compound & symmetry & case & functional & remark & result \\
\hline
ordered Mg$_{0.5}$Hg$_{0.5}$S & Cm & (31-3) facet, MgHgS$_{2}$ termination above MgHgS$_{2}$ & DFT (r2SCAN) & - & mean surface excess energy per unit area 0.40 J/m^2; directionally averaged mean tensile surface stress f 0.1 N/m \\
ZnSrSbBr & R-3m & - & r2SCAN+rVV10 & - & NN Zn–Sb separation 2.70 Å; NN Sr–Br separation 3.03 Å \\
BaAgSF & P4/nmm & (100) surface, ending in BaAgSF over BaAgSF & DFT (r2SCAN) & - & E$_{surf}$ 0.68 J/m^2 \\
dolomite calcium magnesium carbonate & - & Pm incorporated on the Ca sublattice, in the growth regime where the defect forms most readily & r2SCAN with HSE06 band edges & - & formation energy in the +1 charge state with the Fermi level at the valence band maximum -2.92 eV; formation energy in the 0 charge state with the Fermi level at the valence band maximum 2.34 eV; formation energy in the -1 charge state with the Fermi level at the valence band maximum 7.99 eV; formation energy in the -2 charge state with the Fermi level at the valence band maximum 14.62 eV; formation energy in the -3 charge state with the Fermi level at the valence band maximum 21.55 eV \\
La$_{8}$GeSe$_{3}$S$_{4}$ & R-3m & (0001) facet, a half-occupied layer of S termination above 4 La & r2SCAN+rVV10 & - & mean surface excess energy per unit area 1.34 J/m^2; directionally averaged mean tensile surface stress f -0.1 N/m \\
BN & F-43m & C on N's site next to interstitial H & DFT (r2SCAN) & - & binding energy E$_{b}$ ($\mathrm{C_{N}}$ (q = -1) + $\mathrm{H_{i}}$ (q = +1) -> ($\mathrm{C_{N}}$-$\mathrm{H_{i}}$) (q = 0), positive if bound) 2.24 eV; binding energy E$_{b}$ ($\mathrm{C_{N}}$ (q = -1) + $\mathrm{H_{i}}$ (q = -1) -> ($\mathrm{C_{N}}$-$\mathrm{H_{i}}$) (q = -2), positive if bound) -0.59 eV \\
PdGeS$_{3}$ & C2/m & N incorporated on the S sublattice, 4i position, fractional coordinates 0.13, 0, 0.97 & hybrid DFT (HSE06) & - & charge-state transition level (-/0) referenced to the VBM 0.94 eV; charge-state transition level (-/0) under the CBM 1.28 eV \\
Ag2CdZn3Ga2S8 & P1 & (011) surface, ending in Ag over S, from the bulk band edges & hybrid DFT (HSE06) & - & ionization energy 6.66 eV \\
SnGe7Te8 & R3m & self-trapped electron & r2SCAN+rVV10 & no self-trapped carrier was found & self-trapping energy 0.00 eV \\
Nb$_{3}$SeICl$_{6}$ & P3m1 & - & r2SCAN+rVV10 & - & energy per unit area required to peel a layer from the bulk 16.0 meV Å⁻²; energy of exfoliation 61 meV per atom; vacuum level shift ΔE$_{vac}$ across the layer 0.88 eV; layer thickness between outermost atomic planes 3.70 Å; strain ε of the layer when freed from the bulk 0.0 % \\
SnBaSiSe$_{4}$ & P2$_{1}$/m & (100) facet, 2 Se termination above Si & r2SCAN+rVV10 & - & isotropic part of the surface stress tensor (positive for tension) 0.1 N/m \\
Sn$_{2}$CdBeAs$_{4}$ & I-4 & H in an interstitial position, in the growth regime where the defect forms most readily & r2SCAN+rVV10 with HSE06 band edges & - & formation energy in the +1 charge state with the Fermi level at the valence band maximum 1.19 eV; formation energy in the -1 charge state with the Fermi level at the valence band maximum 2.44 eV \\
AlKSiO$_{4}$ & P31c & (11-20) facet, O termination above KAlSiO, from the bulk band edges & hybrid DFT (HSE06) & - & conduction band minimum below the vacuum level 2.54 eV \\
PdHf$_{2}$ & I4/mmm & (001) facet, Pd termination above Hf & DFT (r2SCAN) & - & work function φ 4.54 eV \\
HfBaN$_{2}$ & P4/nmm & neutral Ba vacancy, in the barium-rich limit & DFT (r2SCAN) & - & E$_{form}$ 5.18 eV \\
Lu$_{0.125}$Y$_{0.875}$VO$_{3}$ & Pnma & random mixed crystal & r2SCAN+U & - & mean atomic volume 11.2 Å³ per atom \\